Calculated properties

With PBE0-D3(BJ)//ωB97X-D3(BJ), we obtain for gaseous MoCl2(PMe3)⁻ (sextet, anion of: dichloro(trimethylphosphine)molybdenum) (remark: the doublet is spin-contaminated, so the true gap may differ much; a ground state's spin is unsure) an electronic energy of the doublet relative to the sextet of 0.46 eV.
With ωB97M-V//ωB97X-D3(BJ), we obtain for gaseous W(CO)(PH3)⁺ (sextet, cation of: carbonyl(phosphine)tungsten) (remark: the doublet is spin-contaminated, so the true gap may differ much) an electronic energy of the doublet relative to the sextet of 0.80 eV.
With PBE0-D3(BJ)//ωB97X-D3(BJ), we obtain for gaseous Mo(iPrCp)H⁻ (sextet, anion of: hydrido(isopropylcyclopentadienyl)molybdenum) (remark: a ground state's spin is unsure) an electronic energy of the doublet relative to the sextet of 0.30 eV and an electronic energy of the quartet relative to the sextet of 0.36 eV.
With ωB97M-V//ωB97X-D3(BJ), we obtain for gaseous Mo(EtCp) (name: (ethylcyclopentadienyl)molybdenum) an electronic energy of the doublet relative to the sextet of 0.16 eV and an electronic energy of the quartet relative to the sextet of 0.25 eV.
Calculations on gaseous MoCpH⁻ (sextet, anion of: (cyclopentadienyl)hydridomolybdenum) with ωB97M-V//ωB97X-D3(BJ) yield an electronic energy of the doublet relative to the sextet of 0.20 eV and an electronic energy of the quartet relative to the sextet of 0.40 eV.
Calculations on gaseous RuS⁺ (sextet, cation of: ruthenium monosulfide) with r2SCAN-D4//ωB97X-D3(BJ) (remark: the doublet is spin-contaminated, so the true gap may differ much; a ground state's spin is unsure) yield an electronic energy of the doublet relative to the sextet of 0.49 eV.
Calculations on gaseous Mo(MeCp) (name: (methylcyclopentadienyl)molybdenum) with ωB97M-V//ωB97X-D3(BJ) yield an electronic energy of the doublet relative to the sextet of 0.16 eV and an electronic energy of the quartet relative to the sextet of 0.25 eV.
Calculations on gaseous Mo(CO)(PF3)⁺ (sextet, cation of: carbonyl(trifluorophosphine)molybdenum) with r2SCAN-D4//ωB97X-D3(BJ) (remark: the doublet is spin-contaminated, so the true gap may differ much; a ground state's spin is unsure) yield an electronic energy of the doublet relative to the sextet of 0.40 eV.
With B2GP-PLYP-D3(BJ)//ωB97X-D3(BJ), we obtain for gaseous MoF2⁻ (sextet, anion of: molybdenum difluoride) (remark: the doublet is spin-contaminated, so the true gap may differ much; a ground state's spin is unsure) an electronic energy of the doublet relative to the sextet of 0.67 eV.
Calculations on gaseous Mo(C2H4)(CO)⁺ (sextet, cation of: carbonyl(ethylene)molybdenum) with r2SCAN-D4//ωB97X-D3(BJ) (remark: the doublet is spin-contaminated, so the true gap may differ much; a ground state's spin is unsure) yield an electronic energy of the doublet relative to the sextet of 0.34 eV.